Formula & Symmetry & System & Method & Remark & Result \\
\hline
cyclo[CH$_2$CH$_2$CHCHCH]* → CpH* + H* on Mo(321) & - & - & rev-vdW-DF2 & this method missed its lab check & activation barrier relative to the adsorbed reactant 0.31 eV \\
PtSi & No. 62 & hop of a host Si atom into an adjacent Si vacancy, 2.86 Å hop along (-0.36, -0.5, -0.17) in fractional coordinates & LAK + a wind-force scattering model & the same calculation in r2SCAN missed its lab check; the crystal distorts easily, so it may depend on the cell; its sign is often wrong in transition metals & electron-wind coefficient K = Z*$_{wind}$ ρ for current along the jump (negative for a push along the electron flow) -84 micro-ohm cm \\
entrance complex for the MoO$_2$I + HI abstraction channel of the gas-phase H + MoO$_2$I$_2$ reaction & - & S = 1/2 & ωB97X-D3(BJ) & - & d(Mo–I) for the bond broken by the reaction 2.73 angstrom; MBO(Mo–I) for the bond broken during the reaction 0.78; r_H–I (bond formed during the reaction) 1.98 angstrom; H-I Mayer bond order (bond formed by the reaction) 0.36 \\
InP (space group F-43m) doped with Mg to 1.2×10²¹ cm⁻³ (6.25% substitution of In) & - & ordered neutral dopants, r2SCAN+rVV10 lattice parameters of the pristine host, spin-orbit coupling neglected & TASK on r2SCAN geometries & not checked against measurements & v$_{doped}$/v$_{undoped}$ (band velocity at the Fermi surface, supercell folding corrected) 0.93; spectral weight retained by the unfolded band at E$_F$ 95 %; Mg-projected weight of the band at E$_F$ 0.6 %; percentage contribution of the replaced atom to the undoped band at the Fermi level 1.6 % \\
amorphous oxide with a metal composition of In:Ga:Zn = 2:2:1 & - & O atom (bonded to 1 In, 1 Ga and 1 Zn at 1.83 to 2.11 Å), pristine, quenched model 8 & HSE06 on r2SCAN geometries & such values missed their lab check; a learned potential made the glass & ¹⁷O C_Q 3.37 MHz \\
anatase TiO$_2$ with 1 Ti replaced by C in a supercell of 8 formula units & - & stress-free, space group P1, the ideal anatase cell's axes a ≤ b & LDA & not checked against measurements & cell parameter a 3.724 angstrom; unit cell parameter b 3.781 angstrom; unit-cell edge length c 9.416 angstrom; volume per f.u. 33.13 Å3; largest cell-angle deviation Δθ$_{max}$ from 90° 1.4 degrees \\
InGaZnO$_4$ in the amorphous state & - & O atom (bonded to 4 In at 2.10 to 2.39 Å), pristine, quenched model 2 & HSE06 on r2SCAN geometries & such values missed their lab check; a learned potential made the glass & ¹⁷O C_Q -2.37 MHz \\
α-quartz SiO2 & P3221 & N on O's site next to interstitial F, charge +1, spin 1/2, about C1 symmetry, nucleus: Si with 3 O at 1.58 to 1.59 Å and 1 N at 1.85 Å, 1.85 Å from the atom with the most spin & DD-PBE0 on HSE06 geometries & - & spin-up minus spin-down electron count in the atom's Voronoi cell -0.005 electrons \\
nitrogen-on-oxygen substitutional defect in In$_2$O$_3$ (amorphous) & - & mean over 8 sites with 4 In around the replaced O & HSE06 & a learned potential made the glass; not checked against measurements, and a related check on crystals missed; a single hole may be bound too weakly & effective electron–electron correlation energy U -0.47 eV \\
2H-WSe$_2$ & No. 194 & Mn in an interstitial position ($\mathrm{Mn_{i}}$) & HSE06 & a lower state may be missing; a further charge may be stable; this method missed its lab check & maximum stable charge state, q$_{max}$ 2 e; lowest charge state that is stable 0.00 e \\
aqueous [NbO(C4H4O6)(OH)2]⁻ & - & distorted octahedral, singlet, ligand bound by 1 alcohol OH and 2 carboxyl O, protonated at alcohol O and coordinated alcohol O; ligand, in any protonation state: L-tartrate & B3LYP-D4/C-PCM with no outer waters & - & shortest Nb–O(carboxyl) bond length 2.129 angstrom; largest distance from Nb to a coordinated carboxyl O atom 2.141 angstrom; bond length from Nb to the ligand's alcohol OH 2.433 Å; bond distance between niobium and the oxo oxygen 1.733 angstrom; Nb–OH bond length 1.945 angstrom \\
non-crystalline In-Ga oxide of metal composition In:Ga = 1:1 & - & O atom (bonded to 3 In and 1 Ga; 2.89 Å from the defect) at an O vacancy holding one H (charge +1; as H on metal; the missing O was bonded to 3 In; nearest metals In at 2.0 Å, In at 2.2 Å, In at 2.5 Å, Ga at 3.4 Å and In at 3.4 Å) & HSE06 on r2SCAN geometries & such values missed their lab check; a learned potential made the glass & ¹⁷O C_Q 0.75 MHz \\
gas-phase dissociation Fe(CO)4(NCMe)⁻ (in loosely held pieces) → Fe(CO)3(NCMe)⁻ + CO & - & NCMe: acetonitrile & ωB97M-V//ωB97X-D3(BJ) & not checked against measurements; the double hybrid and the other functionals disagree & dissociation energy (T = 0 K) 1.93 eV \\
bare ruthenium(0001) & - & reaction HfCp(NMe2)3 → C11H22HfN3* + H* (by C-H scission; HfCp(NMe2)3 = (cyclopentadienyl)tris(dimethylamido)hafnium) at a full inhibitor layer of ethanol (bound by EtOH → C2H5O* + ½ H2; 5.7 per nm²), less one molecule per cell,, 1.57 nm² supercell, gas pressure 10 Pa & transition-state theory on optB88-vdW//r2SCAN+rVV10 & not checked against measurements; an unconfirmed saddle; the inhibitors move aside, over an unknown barrier; with estimated vibrations & log10(k/s⁻¹) from the adsorbed state at 250 °C -0.9 \\
amorphous HfO2 with 6.7 OH per nm² & - & reaction O-[C5H13O2Si]* + HfCp(NMe2)3 → O-Hf(C5H5)(NMe2)2* + [C5H13O2Si]NMe2* (HfCp(NMe2)3 = (cyclopentadienyl)tris(dimethylamido)hafnium) at a full inhibitor layer of trimethoxy(propyl)silane (bound by Si(nPr)(OMe)3 + H* → SiC5H13O2* + CH4O; 2.5 per nm²), less one molecule per cell,, 1.19 nm² cell & HSE06-D3(BJ)//r2SCAN+rVV10 & not checked against measurements; one patch of a glass that a learned potential made; other bonds change too & reaction energy with the products still adsorbed, referenced to the separated reactants -0.17 eV \\
a-SiBCN containing 8 at.% H (Si28B24N54C8H10 cell) & - & reaction Si-C + H2O → Si-OH + H-C of one molecule with one Si-C bond, at one 1.93 Å bond picked for a low transition state, with the attacked Si bonded to 3 N and 1 C, and the leaving C to 2 B and 2 Si at angles of 95°, 112° and 129° to the bond & transition-state theory on r2SCAN+rVV10 & not checked against measurements; the glass is a bond-switching model; other bonds change too; a higher saddle may lie on the way; no tunnelling or back reaction & log₁₀ A (pre-exponential factor A in s⁻¹, with zero-point correction, 25 °C) 12.3; log₁₀ A (pre-exponential factor A in s⁻¹, with zero-point correction, 400 °C) 12.4; log₁₀ A (pre-exponential factor A in s⁻¹, with zero-point correction, 900 °C) 12.5 \\
aqueous reaction with reactants CH$_3$C(O)OOH and SiH(GeH$_3$)$_3$ and products CH$_3$COOH and SiH(GeH$_3$)$_2$(OGeH$_3$) & - & un-ionized molecules at 1 M in pure water, without explicit solvation & LC-ωPBE-D3(BJ)/SMD//B3LYP-D4 & checked against only a few measurements & ΔG of reaction (25 °C) -406.1 kJ mol⁻¹ \\
gaseous WH5⁺ & - & triplet, rearranged, cation of: tungsten pentahydride & ωB97M-V//ωB97X-D3(BJ) & - & ΔE(triplet → singlet) excluding zero-point energy 0.18 eV \\
amorphous In-Ga-Zn oxide (In:Ga:Zn = 1:2:1) & - & O atom (bonded to 1 In, 1 Ga and 1 Zn; 3.68 Å from the defect) at an O vacancy (charge 0; the missing O was bonded to 1 In and 2 Ga; nearest metals In at 1.6 Å, Ga at 1.7 Å, Ga at 2.1 Å, Ga at 3.5 Å and Ga at 3.7 Å) & r2SCAN & not checked against measurements; a learned potential made the glass; with the core hole its sign may differ & initial-state O 1s binding energy relative to the average for oxygen in the defect-free film -0.10 eV; ΔE$_B$(O 1s, initial state) with respect to the same site in the defect-free cell -0.04 eV \\
non-crystalline In-Zn oxide of metal composition In:Zn = 1:5 & - & Zn atom (bonded to 3 O at 1.91 to 1.97 Å), pristine, quenched model 2 & r2SCAN with semicore states & such values missed their lab check; a learned potential made the glass & ⁶⁷Zn quadrupole coupling constant (C_Q) 46.5 MHz \\
gas-phase abstraction Pt(MeCp)(CH3)3 + Cl → Pt(cyclo[C(CH2)CHCHCHCH])(CH3)3 + HCl & - & - & collision theory for hard spheres 5 Å across & not checked against measurements; no saddle was found, and the real rate may be far lower & log10 of an upper bound on the high-pressure-limit rate coefficient in cm³ molecule⁻¹ s⁻¹ at 100 °C -9.4; log10 of an upper bound on the high-pressure-limit rate coefficient in cm³ molecule⁻¹ s⁻¹ at 200 °C -9.4; log10 of an upper bound on the high-pressure-limit rate coefficient in cm³ molecule⁻¹ s⁻¹ at 300 °C -9.3; log10 of an upper bound on the high-pressure-limit rate coefficient in cm³ molecule⁻¹ s⁻¹ at 400 °C -9.3 \\
Mg at the Σ5 symmetric tilt grain boundary on the (210) plane with [001] tilt axis in fcc Cu & - & area per solute atom of 0.86 nm² & RPBE & the same calculation in r2SCAN missed its lab check & impurity segregation energy from substitutional solution in bulk copper, energetically most favourable site (negative if bound) -0.50 eV \\
gaseous SiCl(NH2)3 & - & name: triaminochlorosilane & ωB97X-D3(BJ) & - & zero point energy (ZPE) 2.230 eV \\
an isolated pair of neutral Kr and Re atoms & - & lowest electronic state found, positive if the Re end is positive & scalar-relativistic r2SCAN & - & dipole moment at a separation of 3.75 Å -0.47 D \\